Simulation summary

- BaRh6B4 (P6/mmm): r²SCAN volume 14.4 Å³/atom